Relaxed structures from a DFT study of these cases, among others:
- the reaction HF(g) → HF(surface, split or whole) on initially bare α-MoO3(010), after adsorbing 0.8 HF per nm²
- the reaction HF(g) → HF(surface, split or whole) on initially bare α-MoO3(010), after adsorbing 1.5 HF per nm²
- the removal of one surface atom as H2O(g) on initially bare α-MoO3(010), after adsorbing 1.5 HF per nm²
- the reaction HF(g) → HF(surface, split or whole) on initially bare α-MoO3(010), after adsorbing 3.1 HF per nm²
- the removal of one surface atom as H2O(g) on initially bare α-MoO3(010), after adsorbing 3.1 HF per nm²
- the reaction HF(g) → HF(surface, split or whole) on initially bare α-MoO3(010), after adsorbing 5.4 HF per nm²
- the removal of one surface atom as H2O(g) on initially bare α-MoO3(010), after adsorbing 5.4 HF per nm²
- the reaction HF(g) → HF(surface, split or whole) on initially bare α-MoO3(010), after adsorbing 7.0 HF per nm²

They can include metastable forms and reference structures, such as a clean host or a free molecule. Learned potentials proposed many of the starting structures, and made any amorphous part.

The surface at one coverage (FHMo18O54), relaxed in r2SCAN+rVV10 with the first 27 atoms held:
74
Lattice="11.0355 0 0 0 11.7096 0 0 0 26" pbc="T T F"
O 2.753 3.767 2
O 6.432 3.767 2
O 10.111 3.767 2
O 2.753 7.671 2
O 6.432 7.671 2
O 10.111 7.671 2
O 2.753 11.574 2
O 6.432 11.574 2
O 10.111 11.574 2
Mo 2.754 3.602 3.657
Mo 6.432 3.602 3.657
Mo 10.111 3.602 3.657
Mo 2.754 7.505 3.657
Mo 6.432 7.505 3.657
Mo 10.111 7.505 3.657
Mo 2.754 11.409 3.657
Mo 6.432 11.409 3.657
Mo 10.111 11.409 3.657
O 2.754 1.868 3.876
O 6.432 1.868 3.876
O 10.111 1.868 3.876
O 2.754 5.771 3.876
O 6.432 5.771 3.876
O 10.111 5.771 3.876
O 2.754 9.674 3.876
O 6.432 9.674 3.876
O 10.111 9.674 3.876
O 0.911 3.9 4.192
O 4.595 3.895 4.188
O 8.27 3.901 4.211
O 0.914 7.802 4.192
O 4.593 7.805 4.191
O 8.272 7.801 4.195
O 0.916 11.708 4.185
O 4.596 11.708 4.198
O 8.269 11.708 4.196
O 2.749 3.902 6.027
O 6.434 3.893 6.044
O 10.105 3.901 6.031
O 2.753 7.796 6.028
O 6.436 7.798 6.024
O 10.11 7.799 6.028
O 2.751 11.706 6.015
O 10.119 11.701 6.004
O 6.433 0 6.063
O 0.912 2.031 6.337
O 0.91 5.928 6.342
O 4.599 5.926 6.304
O 0.916 9.831 6.336
O 4.593 9.828 6.341
O 8.272 9.835 6.328
O 4.58 2.036 6.371
O 8.288 2.024 6.355
O 8.274 5.922 6.352
Mo 0.917 0.294 6.555
Mo 4.59 0.298 6.579
Mo 8.284 0.288 6.571
Mo 0.912 4.194 6.567
Mo 4.583 4.197 6.576
Mo 8.267 4.19 6.556
Mo 0.915 8.098 6.564
Mo 4.594 8.094 6.559
Mo 8.272 8.104 6.559
O 0.91 0.126 8.212
O 4.52 0.098 8.227
O 8.378 0.093 8.22
O 0.91 4.032 8.225
O 8.253 4.013 8.229
O 4.541 4.102 8.235
O 0.915 7.937 8.222
O 4.596 7.918 8.216
O 8.27 7.941 8.217
F 6.451 2.065 8.784
H 7.123 2.691 8.942

The surface at one coverage (F2H2Mo18O54), relaxed in r2SCAN+rVV10 with the first 27 atoms held:
76
Lattice="11.0355 0 0 0 11.7096 0 0 0 26" pbc="T T F"
O 2.753 3.767 2
O 6.432 3.767 2
O 10.111 3.767 2
O 2.753 7.671 2
O 6.432 7.671 2
O 10.111 7.671 2
O 2.753 11.574 2
O 6.432 11.574 2
O 10.111 11.574 2
Mo 2.754 3.602 3.657
Mo 6.432 3.602 3.657
Mo 10.111 3.602 3.657
Mo 2.754 7.505 3.657
Mo 6.432 7.505 3.657
Mo 10.111 7.505 3.657
Mo 2.754 11.409 3.657
Mo 6.432 11.409 3.657
Mo 10.111 11.409 3.657
O 2.754 1.868 3.876
O 6.432 1.868 3.876
O 10.111 1.868 3.876
O 2.754 5.771 3.876
O 6.432 5.771 3.876
O 10.111 5.771 3.876
O 2.754 9.674 3.876
O 6.432 9.674 3.876
O 10.111 9.674 3.876
O 0.914 3.9 4.189
O 4.593 3.899 4.192
O 8.271 3.901 4.194
O 0.91 7.806 4.199
O 4.594 7.805 4.181
O 8.276 7.805 4.199
O 0.909 11.7 4.194
O 4.594 11.707 4.188
O 8.274 11.706 4.213
O 2.758 0.001 6.027
O 6.432 0.002 6.008
O 2.755 3.89 6.028
O 6.434 3.896 6.024
O 10.107 3.894 6.018
O 2.763 7.799 5.997
O 6.428 7.797 6.004
O 10.111 7.813 6.075
O 10.101 11.694 6.079
O 0.903 2.017 6.308
O 4.597 2.027 6.34
O 8.276 2.015 6.312
O 0.914 5.92 6.327
O 4.592 5.927 6.334
O 8.273 5.934 6.343
O 4.597 9.838 6.332
O 0.945 9.839 6.381
O 8.236 9.84 6.361
Mo 4.595 8.101 6.549
Mo 0.921 0.289 6.59
Mo 4.592 0.291 6.561
Mo 8.262 0.292 6.557
Mo 0.913 4.189 6.555
Mo 4.593 4.194 6.563
Mo 8.272 4.201 6.551
Mo 0.93 8.099 6.578
Mo 8.263 8.105 6.578
O 4.613 0.125 8.219
O 0.992 0.207 8.249
O 8.161 0.179 8.236
O 0.907 4.02 8.213
O 4.596 4.034 8.221
O 8.274 4.011 8.208
O 1.053 7.869 8.218
O 4.591 7.932 8.207
O 8.155 7.907 8.227
F 10.184 9.798 8.536
H 9.7 9.92 9.339
H 8.29 11.147 9.779
F 8.636 10.526 10.398

The surface at one coverage (F4H4Mo18O54), relaxed in r2SCAN+rVV10 with the first 27 atoms held:
80
Lattice="11.0355 0 0 0 11.7096 0 0 0 26" pbc="T T F"
O 2.753 3.767 2
O 6.432 3.767 2
O 10.111 3.767 2
O 2.753 7.671 2
O 6.432 7.671 2
O 10.111 7.671 2
O 2.753 11.574 2
O 6.432 11.574 2
O 10.111 11.574 2
Mo 2.754 3.602 3.657
Mo 6.432 3.602 3.657
Mo 10.111 3.602 3.657
Mo 2.754 7.505 3.657
Mo 6.432 7.505 3.657
Mo 10.111 7.505 3.657
Mo 2.754 11.409 3.657
Mo 6.432 11.409 3.657
Mo 10.111 11.409 3.657
O 2.754 1.868 3.876
O 6.432 1.868 3.876
O 10.111 1.868 3.876
O 2.754 5.771 3.876
O 6.432 5.771 3.876
O 10.111 5.771 3.876
O 2.754 9.674 3.876
O 6.432 9.674 3.876
O 10.111 9.674 3.876
O 4.593 -0.001 4.188
O 0.912 3.901 4.191
O 4.593 3.898 4.192
O 8.271 3.907 4.211
O 0.91 7.801 4.198
O 4.595 7.802 4.182
O 8.275 7.801 4.209
O 0.911 11.706 4.19
O 8.274 11.702 4.189
O 2.76 0.007 6.015
O 6.427 0.004 6.017
O 2.751 3.898 6.04
O 6.436 3.892 6.018
O 10.101 3.893 6.022
O 2.762 7.79 5.999
O 6.432 7.792 6.001
O 10.109 7.811 6.067
O 10.109 11.693 6.076
O 0.903 2.026 6.314
O 4.595 2.037 6.343
O 8.278 2.024 6.285
O 4.598 5.92 6.328
O 8.273 5.901 6.348
O 0.955 9.842 6.34
O 4.594 9.834 6.334
O 0.905 5.92 6.352
O 8.226 9.848 6.374
Mo 8.267 4.174 6.531
Mo 4.596 8.099 6.547
Mo 0.92 0.293 6.582
Mo 4.593 0.297 6.559
Mo 8.265 0.296 6.584
Mo 0.91 4.187 6.568
Mo 4.589 4.189 6.567
Mo 0.93 8.111 6.571
Mo 8.265 8.115 6.57
O 4.592 0.127 8.216
O 1.007 0.192 8.238
O 8.182 0.231 8.242
O 0.891 4.009 8.225
O 4.611 4.042 8.226
O 8.256 3.971 8.213
O 1.055 7.921 8.219
O 4.598 7.923 8.203
O 8.16 7.871 8.214
F 10.1 9.856 8.428
H 10.157 9.441 9.287
H 8.478 4.292 9.755
F 10.45 6.249 9.875
H 9.805 5.636 10.239
H 10.341 7.697 10.342
F 8.757 4.628 10.604
F 10.25 8.621 10.573

The surface at one coverage (F7H7Mo18O54), relaxed in r2SCAN+rVV10 with the first 27 atoms held:
86
Lattice="11.0355 0 0 0 11.7096 0 0 0 26" pbc="T T F"
O 2.753 3.767 2
O 6.432 3.767 2
O 10.111 3.767 2
O 2.753 7.671 2
O 6.432 7.671 2
O 10.111 7.671 2
O 2.753 11.574 2
O 6.432 11.574 2
O 10.111 11.574 2
Mo 2.754 3.602 3.657
Mo 6.432 3.602 3.657
Mo 10.111 3.602 3.657
Mo 2.754 7.505 3.657
Mo 6.432 7.505 3.657
Mo 10.111 7.505 3.657
Mo 2.754 11.409 3.657
Mo 6.432 11.409 3.657
Mo 10.111 11.409 3.657
O 2.754 1.868 3.876
O 6.432 1.868 3.876
O 10.111 1.868 3.876
O 2.754 5.771 3.876
O 6.432 5.771 3.876
O 10.111 5.771 3.876
O 2.754 9.674 3.876
O 6.432 9.674 3.876
O 10.111 9.674 3.876
O 8.248 7.758 4.045
O 8.258 11.679 4.062
O 0.935 0.009 4.2
O 0.916 3.893 4.207
O 4.595 3.896 4.211
O 8.27 3.889 4.213
O 0.943 7.803 4.181
O 4.582 7.826 4.316
O 4.586 11.705 4.254
O 2.738 0.017 5.939
O 2.753 7.717 5.968
O 10.17 7.783 5.98
O 10.156 11.656 5.997
O 6.382 0 6.116
O 2.774 3.888 6.059
O 6.446 3.907 6.079
O 10.081 3.943 6.08
O 6.338 7.78 6.105
O 8.249 2.037 6.322
O 0.866 2.064 6.348
H 7.479 6.563 6.335
O 0.982 9.773 6.316
O 4.574 2.056 6.37
O 0.911 5.861 6.353
O 4.592 5.9 6.388
O 8.215 5.907 6.376
H 9.579 7.128 6.408
Mo 4.648 8.058 6.415
O 4.542 9.772 6.402
Mo 0.789 0.291 6.477
Mo 4.502 0.317 6.506
Mo 0.961 8.057 6.526
Mo 0.96 4.128 6.612
Mo 8.299 4.068 6.597
Mo 4.604 4.165 6.612
Mo 7.817 0.627 7.315
F 7.974 10.383 7.648
O 0.957 0.018 8.152
O 4.36 0.046 8.171
F 4.32 7.791 8.217
O 1.003 7.864 8.212
O 8.305 3.947 8.257
O 0.967 4.011 8.275
O 4.598 4.014 8.273
F 8.473 7.827 8.256
F 9.326 0.67 8.405
O 6.797 1.266 8.457
F 10.022 9.673 9.177
F 6.439 8.966 9.293
H 1.306 10.639 9.299
H 1.323 9.055 9.39
Mo 8.288 9.153 9.544
H 4.312 10.732 9.611
O 1.603 9.872 9.872
H 4.555 9.258 9.983
H 2.688 9.892 10.008
O 4.016 10.026 10.22
F 7.923 10.807 10.27
O 8.508 8.257 10.917

The surface at one coverage (F7H7Mo18O54), relaxed in r2SCAN+rVV10 with the first 27 atoms held:
86
Lattice="11.0355 0 0 0 11.7096 0 0 0 26" pbc="T T F"
O 2.753 3.767 2
O 6.432 3.767 2
O 10.111 3.767 2
O 2.753 7.671 2
O 6.432 7.671 2
O 10.111 7.671 2
O 2.753 11.574 2
O 6.432 11.574 2
O 10.111 11.574 2
Mo 2.754 3.602 3.657
Mo 6.432 3.602 3.657
Mo 10.111 3.602 3.657
Mo 2.754 7.505 3.657
Mo 6.432 7.505 3.657
Mo 10.111 7.505 3.657
Mo 2.754 11.409 3.657
Mo 6.432 11.409 3.657
Mo 10.111 11.409 3.657
O 2.754 1.868 3.876
O 6.432 1.868 3.876
O 10.111 1.868 3.876
O 2.754 5.771 3.876
O 6.432 5.771 3.876
O 10.111 5.771 3.876
O 2.754 9.674 3.876
O 6.432 9.674 3.876
O 10.111 9.674 3.876
O 8.263 7.767 4.047
O 8.268 11.676 4.074
O 4.586 0.001 4.244
O 0.917 3.894 4.227
O 4.591 3.888 4.209
O 8.27 3.913 4.225
O 0.934 7.806 4.232
O 4.572 7.803 4.235
O 0.929 11.708 4.217
O 2.732 3.863 6.039
O 10.126 3.896 5.995
F 6.365 7.786 6.043
O 10.126 7.851 6.004
O 2.747 11.699 6.002
O 6.433 3.915 6.068
O 2.735 7.767 6.06
O 10.113 11.497 6.063
O 6.442 11.698 6.149
O 8.307 2.017 6.199
O 0.818 1.961 6.297
O 4.575 5.909 6.335
H 9.928 10.569 6.29
O 4.58 2.028 6.368
O 0.907 5.898 6.374
H 9.443 7.292 6.441
O 0.961 9.819 6.432
O 4.571 9.814 6.359
Mo 0.902 4.17 6.52
Mo 8.279 4.234 6.55
O 8.355 5.926 6.467
Mo 0.963 0.252 6.571
Mo 4.597 0.286 6.569
Mo 4.592 4.18 6.574
Mo 0.901 8.074 6.589
Mo 4.541 8.087 6.567
Mo 7.912 0.709 7.255
F 8.197 10.474 7.653
O 4.432 0.081 8.217
O 1.088 0.161 8.25
O 0.872 3.922 8.199
O 8.364 3.916 8.216
O 4.57 4.037 8.237
O 0.874 7.82 8.236
O 4.522 7.882 8.221
F 9.482 0.873 8.321
O 6.93 1.386 8.427
F 8.644 7.994 8.515
F 10.198 9.909 9.272
F 6.636 9.36 9.449
H 0.411 1.268 9.547
H 0.52 2.825 9.472
Mo 8.461 9.418 9.684
H 8.522 2.895 9.779
O 0.227 2.086 10.059
H 10.129 2.19 10.253
F 8.226 11.183 10.3
H 8.46 1.487 10.439
O 8.892 2.355 10.508
O 8.655 8.644 11.133

The surface at one coverage (F9H9Mo18O54), relaxed in r2SCAN+rVV10 with the first 27 atoms held:
90
Lattice="11.0355 0 0 0 11.7096 0 0 0 26" pbc="T T F"
O 2.753 3.767 2
O 6.432 3.767 2
O 10.111 3.767 2
O 2.753 7.671 2
O 6.432 7.671 2
O 10.111 7.671 2
O 2.753 11.574 2
O 6.432 11.574 2
O 10.111 11.574 2
Mo 2.754 3.602 3.657
Mo 6.432 3.602 3.657
Mo 10.111 3.602 3.657
Mo 2.754 7.505 3.657
Mo 6.432 7.505 3.657
Mo 10.111 7.505 3.657
Mo 2.754 11.409 3.657
Mo 6.432 11.409 3.657
Mo 10.111 11.409 3.657
O 2.754 1.868 3.876
O 6.432 1.868 3.876
O 10.111 1.868 3.876
O 2.754 5.771 3.876
O 6.432 5.771 3.876
O 10.111 5.771 3.876
O 2.754 9.674 3.876
O 6.432 9.674 3.876
O 10.111 9.674 3.876
O 8.256 7.767 4.019
O 8.274 11.672 4.067
O 0.916 3.88 4.205
O 4.591 3.894 4.206
O 8.266 3.902 4.219
O 0.943 7.825 4.194
O 4.583 11.7 4.223
O 0.933 0.029 4.271
O 4.57 7.834 4.296
O 2.737 0.008 5.923
O 10.189 7.861 5.929
O 2.736 3.891 6.005
O 10.128 3.875 6.006
O 2.74 7.758 5.971
O 6.327 7.85 6.036
O 10.221 11.663 5.985
O 6.41 3.904 6.065
O 6.378 0.002 6.168
O 8.274 1.994 6.261
O 0.906 5.924 6.29
O 4.566 5.909 6.345
Mo 0.84 0.252 6.413
O 0.912 1.977 6.433
O 4.544 2.043 6.352
O 8.322 5.915 6.37
Mo 4.675 8.084 6.428
O 1.015 9.836 6.407
O 4.519 9.802 6.427
Mo 4.526 0.308 6.549
Mo 0.901 4.209 6.528
Mo 8.271 4.236 6.538
H 9.479 7.496 6.492
Mo 0.971 8.097 6.523
Mo 4.575 4.182 6.563
Mo 7.842 0.701 7.327
F 8.231 10.491 7.556
O 4.313 0.108 8.207
O 4.495 4.013 8.233
O 8.347 3.998 8.215
O 0.91 4.064 8.202
F 4.41 7.742 8.207
O 0.911 7.809 8.188
F 1.048 11.706 8.225
F 8.778 7.903 8.291
F 9.435 0.87 8.395
O 6.825 1.377 8.459
F 6.596 9.052 9.011
H 3.184 2.827 9.328
F 10.116 9.807 9.347
H 3.201 1.281 9.377
H 10.703 1.371 9.541
H 0.343 6.986 9.488
Mo 8.364 9.244 9.525
O 2.665 2.057 9.591
H 9.262 4.029 9.78
H 1.133 1.991 9.887
O 0.166 1.914 10.181
F 10.961 6.521 10.202
F 7.934 10.928 10.161
H 10.696 2.886 10.284
H 10.445 4.837 10.368
O 9.961 3.996 10.46
O 8.407 8.384 10.936

The surface at one coverage (F9H9Mo18O54), relaxed in r2SCAN+rVV10 with the first 27 atoms held:
90
Lattice="11.0355 0 0 0 11.7096 0 0 0 26" pbc="T T F"
O 2.753 3.767 2
O 6.432 3.767 2
O 10.111 3.767 2
O 2.753 7.671 2
O 6.432 7.671 2
O 10.111 7.671 2
O 2.753 11.574 2
O 6.432 11.574 2
O 10.111 11.574 2
Mo 2.754 3.602 3.657
Mo 6.432 3.602 3.657
Mo 10.111 3.602 3.657
Mo 2.754 7.505 3.657
Mo 6.432 7.505 3.657
Mo 10.111 7.505 3.657
Mo 2.754 11.409 3.657
Mo 6.432 11.409 3.657
Mo 10.111 11.409 3.657
O 2.754 1.868 3.876
O 6.432 1.868 3.876
O 10.111 1.868 3.876
O 2.754 5.771 3.876
O 6.432 5.771 3.876
O 10.111 5.771 3.876
O 2.754 9.674 3.876
O 6.432 9.674 3.876
O 10.111 9.674 3.876
O 8.26 7.769 4.046
O 8.267 11.675 4.072
O 0.93 -0.001 4.213
O 0.918 3.891 4.202
O 4.594 3.888 4.227
O 8.265 3.911 4.233
O 0.934 7.807 4.222
O 4.574 7.804 4.238
O 4.588 0.004 4.254
O 2.744 3.872 6.035
O 10.116 3.899 5.988
O 2.737 7.764 6.045
O 10.134 7.855 5.988
O 2.751 11.698 5.99
O 6.425 3.906 6.059
F 6.361 7.798 6.052
O 10.125 11.518 6.078
O 8.289 2.005 6.226
O 6.428 11.705 6.164
O 0.833 1.97 6.284
O 4.585 5.912 6.339
H 9.917 10.6 6.323
O 4.569 2.019 6.378
O 0.908 5.903 6.381
O 8.318 5.932 6.422
O 0.971 9.82 6.419
O 4.565 9.822 6.362
Mo 0.899 4.168 6.541
Mo 4.589 4.188 6.549
Mo 8.28 4.245 6.523
H 9.438 7.356 6.469
Mo 0.968 0.26 6.562
Mo 4.6 0.281 6.561
Mo 0.904 8.075 6.589
Mo 4.535 8.095 6.563
Mo 7.887 0.739 7.327
F 8.191 10.501 7.629
O 4.407 0.07 8.225
O 1.086 0.159 8.24
O 0.875 3.923 8.198
O 4.573 4.02 8.227
O 8.385 3.95 8.199
O 0.878 7.843 8.238
O 4.481 7.878 8.215
F 9.434 0.919 8.401
O 6.839 1.432 8.427
F 8.786 7.981 8.421
F 6.674 9.127 9.327
F 10.193 9.952 9.272
H 4.278 1.248 9.631
H 4.369 2.801 9.603
H 8.885 3.369 9.574
Mo 8.477 9.348 9.649
H 0.114 0.732 9.708
O 4.146 2.046 10.175
F 8.085 11.055 10.25
H 10.299 1.897 10.418
F 9.217 3.023 10.406
O 11.024 1.221 10.547
H 2.979 2.152 10.712
H 0.894 1.685 10.81
O 8.691 8.545 11.078
F 2.045 2.274 11.206

The surface at one coverage (F14H14Mo18O54), relaxed in r2SCAN+rVV10 with the first 27 atoms held:
100
Lattice="11.0355 0 0 0 11.7096 0 0 0 26" pbc="T T F"
O 2.753 3.767 2
O 6.432 3.767 2
O 10.111 3.767 2
O 2.753 7.671 2
O 6.432 7.671 2
O 10.111 7.671 2
O 2.753 11.574 2
O 6.432 11.574 2
O 10.111 11.574 2
Mo 2.754 3.602 3.657
Mo 6.432 3.602 3.657
Mo 10.111 3.602 3.657
Mo 2.754 7.505 3.657
Mo 6.432 7.505 3.657
Mo 10.111 7.505 3.657
Mo 2.754 11.409 3.657
Mo 6.432 11.409 3.657
Mo 10.111 11.409 3.657
O 2.754 1.868 3.876
O 6.432 1.868 3.876
O 10.111 1.868 3.876
O 2.754 5.771 3.876
O 6.432 5.771 3.876
O 10.111 5.771 3.876
O 2.754 9.674 3.876
O 6.432 9.674 3.876
O 10.111 9.674 3.876
O 0.931 11.664 4.044
O 8.232 11.681 4.042
O 0.928 3.87 4.08
O 8.256 3.904 4.215
O 4.588 7.787 4.246
O 8.27 7.765 4.199
O 4.597 0.039 4.311
O 4.595 3.894 4.258
O 0.919 7.782 4.267
O 6.488 3.853 5.928
O 2.79 0.01 6.001
O 10.004 3.95 5.96
O 9.895 0.011 6.084
H 9.283 0.782 6.135
O 2.756 7.674 6.089
O 6.439 7.836 6.07
O 10.1 7.777 6.067
O 6.354 11.566 6.07
H 7.44 10.194 6.245
O 2.883 3.924 6.318
O 4.724 5.924 6.345
O 8.177 5.869 6.321
H 9.32 10.931 6.271
H 2.234 10.974 6.314
Mo 4.691 0.26 6.411
O 4.673 1.986 6.433
F 8.249 2.107 6.404
O 0.885 5.668 6.412
O 4.512 9.741 6.368
Mo 8.374 4.038 6.49
O 8.239 9.673 6.471
Mo 4.767 4.191 6.59
Mo 8.292 7.77 6.631
Mo 4.588 8.021 6.57
Mo 0.931 8.088 6.587
O 1.01 9.79 6.557
F 0.787 2.757 7.168
H 10.661 0.082 7.46
Mo 1.46 4.463 7.466
O 4.99 4.032 8.244
O 0.844 7.736 8.221
O 4.529 11.603 8.238
O 8.348 3.998 8.272
O 8.33 7.649 8.29
O 4.644 7.845 8.261
F 2.61 5.618 8.373
O 10.849 0.123 8.456
H 0.766 0.308 8.635
F 0.139 4.714 8.734
H 10.264 0.893 8.86
F 6.885 1.976 9.09
O 2.388 3.279 9.068
F 2.229 0.656 9.176
H 2.377 2.309 9.165
F 9.489 1.889 9.325
O 2.778 9.795 9.284
H 4.65 7.172 9.631
H 2.977 3.689 9.724
H 5.39 1.631 9.845
Mo 3.639 11.117 9.814
Mo 8.044 3.152 10.059
O 4.605 1.359 10.358
O 6.849 4.228 10.501
F 4.691 6.788 10.519
F 5.103 10.291 10.538
H 4.165 5.481 10.75
F 9.474 4.045 10.769
F 3.785 4.613 10.999
H 4.682 1.75 11.255
F 7.91 1.975 11.458
F 2.89 11.445 11.464
H 4.524 3.647 12.047
F 4.847 2.873 12.487

The surface at one coverage (F14H14Mo18O54), relaxed in r2SCAN+rVV10 with the first 27 atoms held:
100
Lattice="11.0355 0 0 0 11.7096 0 0 0 26" pbc="T T F"
O 2.753 3.767 2
O 6.432 3.767 2
O 10.111 3.767 2
O 2.753 7.671 2
O 6.432 7.671 2
O 10.111 7.671 2
O 2.753 11.574 2
O 6.432 11.574 2
O 10.111 11.574 2
Mo 2.754 3.602 3.657
Mo 6.432 3.602 3.657
Mo 10.111 3.602 3.657
Mo 2.754 7.505 3.657
Mo 6.432 7.505 3.657
Mo 10.111 7.505 3.657
Mo 2.754 11.409 3.657
Mo 6.432 11.409 3.657
Mo 10.111 11.409 3.657
O 2.754 1.868 3.876
O 6.432 1.868 3.876
O 10.111 1.868 3.876
O 2.754 5.771 3.876
O 6.432 5.771 3.876
O 10.111 5.771 3.876
O 2.754 9.674 3.876
O 6.432 9.674 3.876
O 10.111 9.674 3.876
O 8.254 7.765 4.021
O 8.274 11.67 4.064
O 0.922 3.881 4.204
O 4.59 3.893 4.21
O 8.267 3.909 4.21
O 0.942 7.822 4.189
O 4.579 11.698 4.223
O 0.932 0.034 4.272
O 4.569 7.834 4.3
O 2.732 0.002 5.929
O 10.169 7.845 5.936
O 2.733 3.884 6.047
O 10.137 3.866 5.982
O 2.73 7.756 5.978
O 6.324 7.836 6.045
O 10.205 11.663 5.974
O 6.425 3.919 6.063
O 6.374 11.708 6.148
O 8.28 1.994 6.214
O 0.899 5.923 6.312
O 4.554 5.908 6.345
O 0.988 9.819 6.335
Mo 0.825 0.243 6.401
O 4.548 2.039 6.358
O 8.386 5.921 6.446
H 9.493 7.308 6.407
Mo 4.672 8.074 6.433
O 4.521 9.793 6.431
O 0.901 1.964 6.459
Mo 0.897 4.204 6.549
Mo 0.956 8.087 6.511
Mo 4.513 0.305 6.552
Mo 4.59 4.182 6.577
Mo 8.289 4.23 6.55
Mo 7.818 0.719 7.283
F 8.222 10.509 7.561
O 4.317 0.099 8.211
O 8.404 3.925 8.204
O 4.585 4.026 8.245
O 0.825 4.065 8.22
F 4.385 7.733 8.212
O 0.886 7.861 8.192
F 1.021 11.617 8.201
F 9.419 0.877 8.363
O 6.811 1.431 8.402
F 8.769 7.975 8.419
F 6.509 9.148 8.938
F 6.702 6.04 9.048
H 3.122 1.31 9.334
O 2.448 2.003 9.313
H 10.55 1.232 9.471
H 0.243 7.486 9.544
Mo 8.241 9.367 9.548
F 9.998 9.942 9.483
H 2.852 2.828 9.626
H 5.927 6.021 9.627
H 1.074 1.746 9.789
H 8.069 5.703 9.832
F 7.772 11.065 10.119
O 0.107 1.627 10.154
H 9.485 6.389 10.329
H 10.753 2.528 10.432
F 10.836 7.212 10.355
F 2.958 4.473 10.494
O 8.807 5.682 10.498
H 9.321 4.792 10.567
H 4.117 5.409 10.55
F 4.858 6.017 10.646
F 10.283 3.806 10.915
O 8.188 8.546 10.987
H 2.169 4.627 11.109
H 0.267 4.35 11.479
F 1.118 4.75 11.903

The surface at one coverage (F14H14Mo18O54), relaxed in r2SCAN+rVV10 with the first 27 atoms held:
100
Lattice="11.0355 0 0 0 11.7096 0 0 0 26" pbc="T T F"
O 2.753 3.767 2
O 6.432 3.767 2
O 10.111 3.767 2
O 2.753 7.671 2
O 6.432 7.671 2
O 10.111 7.671 2
O 2.753 11.574 2
O 6.432 11.574 2
O 10.111 11.574 2
Mo 2.754 3.602 3.657
Mo 6.432 3.602 3.657
Mo 10.111 3.602 3.657
Mo 2.754 7.505 3.657
Mo 6.432 7.505 3.657
Mo 10.111 7.505 3.657
Mo 2.754 11.409 3.657
Mo 6.432 11.409 3.657
Mo 10.111 11.409 3.657
O 2.754 1.868 3.876
O 6.432 1.868 3.876
O 10.111 1.868 3.876
O 2.754 5.771 3.876
O 6.432 5.771 3.876
O 10.111 5.771 3.876
O 2.754 9.674 3.876
O 6.432 9.674 3.876
O 10.111 9.674 3.876
O 8.26 7.767 4.048
O 8.264 11.677 4.078
O 0.921 3.899 4.222
O 4.59 3.893 4.219
O 8.269 3.91 4.215
O 0.933 7.805 4.227
O 4.572 7.801 4.246
O 0.929 11.707 4.202
O 4.593 11.703 4.249
O 2.736 3.866 6.033
O 6.439 3.92 6.04
O 10.126 3.91 5.97
O 10.127 7.849 5.995
O 2.745 11.686 5.996
O 2.729 7.775 6.054
F 6.345 7.78 6.073
O 10.112 11.539 6.074
O 6.444 0.002 6.216
O 8.313 2.008 6.225
O 0.834 1.98 6.273
O 4.575 2.012 6.314
H 9.882 10.634 6.342
O 0.914 5.897 6.394
O 4.569 5.899 6.377
H 9.435 7.311 6.448
O 0.951 9.826 6.427
O 4.573 9.819 6.405
Mo 0.903 4.166 6.51
Mo 4.601 4.167 6.538
Mo 8.288 4.273 6.533
O 8.355 5.965 6.461
Mo 0.951 0.268 6.575
Mo 4.562 0.284 6.582
Mo 0.893 8.085 6.594
Mo 4.524 8.086 6.59
Mo 7.848 0.763 7.31
F 8.285 10.558 7.641
O 4.385 0.145 8.237
O 1.071 0.179 8.238
O 0.828 3.885 8.184
O 4.615 3.925 8.197
O 8.392 3.942 8.185
O 0.847 7.845 8.243
O 4.438 7.858 8.239
F 9.423 0.958 8.435
O 6.846 1.52 8.435
F 8.756 8.07 8.555
F 6.709 6.234 9.052
F 6.532 9.306 9.056
F 2.744 5.716 9.322
H 0.171 3.046 9.445
H 10.206 1.793 9.463
H 7.529 6.05 9.599
F 10.022 10.007 9.627
H 6.253 2.472 9.726
Mo 8.261 9.459 9.69
H 1.951 5.519 9.856
H 5.626 5.808 9.913
O 10.7 2.436 10.047
H 4.04 5.457 10.056
F 7.825 11.193 10.196
F 6.016 2.968 10.498
H 5.192 4.382 10.47
O 4.935 5.341 10.506
F 8.486 5.779 10.512
H 10.012 2.976 10.588
F 0.868 5.193 10.728
H 9.543 6.553 10.785
H 0.277 5.99 10.857
H 8.736 4.519 10.975
F 10.422 7.001 10.982
O 8.15 8.674 11.143
F 9.004 3.634 11.345
